DFT results

compound & symmetry & system & functional & remark & result \\
\hline
amorphous In-Ga-Zn oxide (In:Ga:Zn = 5:1:3) & - & O atom (of those within 4 Å) whose 1s level changes most at interstitial H (charge -1) & HSE06 on r²SCAN geometries & such values missed their lab check; a learned potential made the glass; some sites include a lasting rearrangement of the glass; most sites probably have a lower form & size of the quadrupole coupling C_Q of ¹⁷O (mean over 24 sites) 3.40 MHz; size of the quadrupole coupling C_Q of ¹⁷O (lowest of 24 sites) 0.91 MHz; size of the quadrupole coupling C_Q of ¹⁷O (highest of 24 sites) 5.95 MHz; scatter (1σ) of the size of the quadrupole coupling C_Q of ¹⁷O (over 24 sites) 1.53 MHz; size of the quadrupole coupling C_Q of ¹⁷O (mean over the 3 sites where it's bonded to 2 In and 1 Zn) 4.86 MHz; size of the quadrupole coupling C_Q of ¹⁷O (mean over the 5 sites where it's bonded to 2 In and 2 Zn) 2.43 MHz \\
1T-HfS2 & P-3m1 & Ba on Hf's site & HSE06 & - & transition level above valence band (+2/0) 0.71 eV; transition level below conduction band (+2/0) 1.16 eV \\
N in place of O at the 180° domain wall on (010) in polar orthorhombic (Pca21) HfO2 & - & with the tetragonal pattern kept and the polar layers in register, charge -1, defect at (0.25, 0.75, 0.25) of the non-polar parent's cell, 3-fold O site, one defect per 106 Å² of wall, wall moving with oxygen staying in its cation tetrahedron & LDA on r²SCAN+rVV10 geometries & not checked against measurements; uncorrected for its images' field, which can attract the wall; may be far too low, as this method favours a form midway through the step & barrier for the wall to step through the defect (easier direction) 0.102 eV; barrier for the wall to step through the defect (harder direction) 0.104 eV \\
initial complex of CuI with AlH(CH$_{3}$)$_{2}$ on the gas-phase ligand-exchange pathway to CuH + Al(CH$_{3}$)$_{2}$I & - & singlet state & PBE0-D3(BJ)//ωB97X-D3(BJ) & not checked against measurements & enthalpy at 298 K relative to the separated reactants -134.8 kJ/mol \\
Ge & Fd-3m & In replacing Ge at a full screw dislocation, Burgers vector 1/2⟨110⟩, line along ⟨110⟩, core structure: glide set, reconstructed with a double period, one defect per 16.1 Å of line & r²SCAN & this method missed its lab check in Si; the clean core has a lower form, which was corrected for; the clean dislocation would itself be charged & binding energy to the dislocation (positive if they attract, charge -1) 0.37 eV \\
Te-site-doped ZnTe (F-43m) with 2.8×10²⁰ Cl atoms per cm³ (1.56% of that sublattice) & - & neutral dopants in a periodic supercell, lattice constants fixed at the undoped r2SCAN+rVV10 values, without SOC & r²SCAN & not checked against measurements & shift on doping of the lowest level into which the conduction band edge splits -0.211 eV; spectral weight of the lowest level into which the conduction band edge splits 63 %; shift on doping of the second-lowest level into which the conduction band edge splits 0.170 eV; spectral weight of the second-lowest level into which the conduction band edge splits 33 % \\
hexagonal GaN & - & F-Zn pair (F$_\text{N}$–Zn$_\text{Ga}$), charge 0, spin 1/2, about C1 symmetry, nucleus: N with 4 Ga at 1.94 to 1.96 Å, 1.96 Å from the atom with the most spin, the lower in isotropic coupling's size of 2 such & HSE06 & this charge is never the stable one & isotropic ¹⁴N hyperfine coupling a 26.1 MHz; axial ¹⁴N hyperfine coupling b (A∥ = a + 2b) 2.60 MHz; quadrupole coupling eQVzz/h of ¹⁴N -0.19 MHz; field-gradient asymmetry η 0.24; net spin on the atom (in its Voronoi cell) 0.059 electrons; net s spin on the atom (in its PAW sphere) 0.009 electrons \\
zincblende InP & F-43m & Si-H pair (Si$_\text{In}$–H$_\text{i}$), charge +1, spin 1/2, about C3v symmetry, nucleus: H with 1 P at 1.58 Å and 1 Si at 1.75 Å, part of the defect, 1.58 Å from the atom with the most spin & DD-PBE0 on HSE06 geometries & this charge is never the stable one & isotropic ¹H hyperfine coupling a -63.1 MHz; axial ¹H hyperfine coupling b (A∥ = a + 2b) 24.9 MHz; net spin on the atom (in its Voronoi cell) 0.147 electrons \\
amorphous form of Ga$_{2}$O$_{3}$ & - & O atom (bonded to 3 Ga; 2.32 Å from the defect) at interstitial H (charge -1; as H on metal; nearest metals Ga at 1.5 Å, Ga at 2.6 Å, Ga at 3.4 Å, Ga at 3.4 Å and Ga at 3.5 Å) & r²SCAN & not checked against measurements; a learned potential made the glass; usually not the lowest form at this charge; without the cell's charged background, about 0.2 eV higher per unit of positive charge; with the core hole its sign may differ & initial-state O 1s binding-energy shift (relative to its element's mean in the defect-free film) -0.44 eV; initial-state O 1s binding-energy shift (relative to the same atom without the defect) -0.30 eV \\
an adlayer of AlF on Al-terminated D023-ZrAl3(110) & - & 1.47 nm² cell & RPBE//rev-vdW-DF2 & not checked against measurements & mean adsorption energy per adsorbate (negative if bound) (0.7 per nm²) -1.47 eV; mean adsorption energy per adsorbate (negative if bound) (10.2 per nm²) -1.59 eV; mean adsorption energy per adsorbate (negative if bound) (12.2 per nm²) -1.47 eV; mean adsorption energy per adsorbate (negative if bound) (12.9 per nm²) -1.44 eV; mean adsorption energy per adsorbate (negative if bound) (13.6 per nm²) -1.40 eV \\
bare Cu(111) surface & - & Br atom (bonded to 3 Cu of the surface; one of 2 alike) of reacted GaBr3 (split into BrGa (on Cu) and 2 × Br (on Cu)), areal coverage of 1.14 per square nanometer & r²SCAN on r²SCAN+rVV10 geometries & other products may be lower & Bader charge of Br (ground state) -0.44 e; Bader charge of Br (with the core hole, counting its charge) 0.03 e; adsorbate's gain of Bader electrons with the core hole (which overstates the charge transfer) 0.61 \\
Ge on Ta's site in amorphous Ru37Ta37N26 & - & mean over sites & PBEsol on r²SCAN geometries & not checked against measurements; a learned potential made the glass; only 2 sites gave a value & substitution energy (against bulk Ge and bulk Ta) 2.06 eV \\
GaAl$_{7}$N$_{8}$ & Cm & Ar interstitial (Ar$_\text{i}$), chemically ordered alloy & r²SCAN & the guest may have taken a host atom's site & distance from the Ar atom to its nearest neighbour, Al (charge +3) 2.42 Å \\
pristine Ir(111) & - & band of the C-H stretch of CH3 bonded to N (the highest in wavenumber of 3 such; 2 modes per cell) at the reacting site before the step NMe2* + H* → HNMe2 (earlier: HNMe2 dissociates at a bond to H), lateral cell size 1.0 nm² & r²SCAN+rVV10 & not checked against measurements & infrared intensity (per cell, field normal to the surface) 37 km/mol \\
GeO2 on Ge(001) (model 2) & - & O dangling bond (backed by one Ge) (charge -1; 4.4 Å into the amorphous GeO2 from the interface; nearest its centre are O at 0.0 Å, Ge at 1.7 Å and Ge at 1.9 Å) in a stack & PBEsol on HSE06 geometries & atoms' shifts narrowly missed their lab check; one small model of the interface & initial-state O 1s binding-energy shift caused by the defect (one atom 3.6 Å from the defect's centre) -1.36 eV; initial-state Ge 2p binding-energy shift caused by the defect (one atom 3.6 Å from the defect's centre, the lower in value of 2 sorts there) -0.43 eV; initial-state Ge 2p binding-energy shift caused by the defect (one atom 3.6 Å from the defect's centre, the higher in value of 2 sorts there) -0.34 eV \\
amorphous In-Zn-O with In:Zn = 2:1 & - & O atom (bonded to 4 In; 3.68 Å from the defect) at an O vacancy holding one H (charge +1; as H on metal; the missing O was bonded to 2 In and 1 Zn; nearest metals Zn at 1.8 Å, In at 2.1 Å, In at 2.6 Å, In at 3.7 Å and Zn at 3.8 Å) & r²SCAN & not checked against measurements; a learned potential made the glass; includes a lasting rearrangement of the glass; without the cell's charged background, about 0.2 eV higher per unit of positive charge; with the core hole its sign may differ & initial-state O 1s binding-energy shift (relative to its element's mean in the defect-free film) 0.35 eV; initial-state O 1s binding-energy shift (relative to the same atom without the defect) -0.05 eV \\
AFE Pbca Hf$_{0.5}$Zr$_{0.5}$O$_{2}$ containing substitutional C (3.12% of anion sites) and compensating O vacancies (3.12% of O sites) & - & no applied stress, one SQS realization with cell contents Hf$_{16}$Zr$_{16}$C$_{2}$O$_{60}$ & r²SCAN+rVV10 & - & effective coordination number of Hf 6.7; mean bond length of Hf 2.136 Å; effective coordination number of Zr 6.6; mean bond length of Zr 2.151 Å; effective coordination number of O 3.4; mean bond length of O 2.141 Å \\
polar orthorhombic (Pca21) Hf0.5Zr0.5O2 with Lu on 6.25% of the cation sites and compensating vacancies on 1.56% of the O sites & - & clamped to the polar phase's (001) plane at +2% biaxial strain, in its own lowest orientation, one quasi-random Hf15Zr15Lu2O63 cell & HSE06 on r²SCAN+rVV10 geometries & not checked against measurements & energy relative to the polar Pca21 film -13.5 meV per formula unit \\
interstitial O near the interface of amorphous Al2O3 on amorphous SiO2 & - & 0.1 Å into the amorphous SiO2 from interface 2, bonded to 1 Al + 1 O at charge +1, bonded to 3 Al at charge -2 & HSE06 & one site in one model; this method missed its lab check; includes rebonding & mass-weighted displacement ΔQ between the charge states (0/-2) 10.1 amu^½ Å \\
(101) face of α-cristobalite (SiO$_{2}$) bearing 4.9 single silanols (≡Si–OH) per square nanometre & - & reaction B-O-H* + InMe3 → B-O-InMe2* + CH4 (next cycle's ligand exchange; following O-H* + BCl3 → O-BCl2* + HCl and then O-BCl2* + H2O → O-BCl(OH)* + HCl and then O-BCl(OH)* + H2O → O-B(OH)2* + HCl; the grafted B is bonded to one O of the surface), periodic cell with a 1.63 nm² cross section & HSE06-D3(BJ)//r²SCAN+rVV10 & not checked against measurements & adsorption energy before reaction (negative if bound) -0.88 eV; reaction energy (from the separated reactants to the separated products, at the best site found) -1.81 eV \\
aqueous cleavage of the Si-H bond of Si(OH)3-H by F⁻ with NH4⁺ & - & 1 M pre-complexed etchant, +3 explicit H2O, associative route & ωB97M-V/SMD//B3LYP-D4 & this method missed its lab check & Gibbs energy of the reactant complex relative to the separated reactants (25 °C) 13.5 kJ/mol; Gibbs energy of the first transition state relative to the separated reactants (Si-F forms, 25 °C) 32.8 kJ/mol; Gibbs energy of the intermediate relative to the separated reactants (adduct, 25 °C) 26.2 kJ/mol; Gibbs energy of the second transition state relative to the separated reactants (Si-H breaks and H transfer, 25 °C) 76.1 kJ/mol; Gibbs energy of the product complex relative to the separated reactants (25 °C) -66.7 kJ/mol \\
zincblende SiGe & F-43m & Y on the Si site (Y$_\text{Si}$), an ordered alloy, charge 0, spin 1/2, about Cs symmetry, nucleus: Si with 4 Ge at 2.37 to 2.42 Å, 2.37 Å from the atom with the most spin, mean of 2 alike & PBEsol on HSE06 geometries & sensitive to the k-mesh & net spin on the atom (in its Voronoi cell) 0.016 electrons \\
SiH$_{3}$N(CH$_{3}$)$_{2}$ adsorbed on Si-terminated PtSi(011) (axes b < a < c) carrying 6.3 preadsorbed Cl per nm² & - & simulation cell of 1.58 nm² in the surface plane & RPBE//rev-vdW-DF2 & the same calculation in rev-vdW-DF2 missed its lab check on clean surfaces & adsorption energy (negative if bound) 0.30 eV \\
amorphous In-Ga-O with In:Ga = 1:5 & - & O atom (bonded to 3 Ga; 3.09 Å from the defect) at an O vacancy holding one H (charge -1; as H on metal; the missing O was bonded to 4 Ga; nearest metals Ga at 1.4 Å, Ga at 1.8 Å, Ga at 2.3 Å, Ga at 2.5 Å and Ga at 3.3 Å) & HSE06 on r²SCAN geometries & such values missed their lab check; a learned potential made the glass; it may ionize in a larger cell; metals trap two of the electrons, and in HSE06 such forms are almost never as stable as charge +1 & quadrupole coupling C_Q of ¹⁷O 4.62 MHz \\